Q: What does DFT (r2SCAN) give for AgH2OCl (space group Pmma) (-2% biaxial strain in the (001) plane)?
A: The onset of the high-absorption region (α ≥ 10/μm) is 4.425 eV, the R(589 nm) is 9.319 %, the refractive index at 589 nm is 1.879, the 589 nm extinction coefficient is 0.002, the refractive index at 193 nm is 1.970 and the 193 nm extinction coefficient is 0.560.

Q: What does hybrid DFT (HSE06) give for CuDyOSe (space group P4/nmm) (-0.75% isotropic strain within the (100) plane)?
A: The total magnetic moment per atom is 1.25 μB/atom.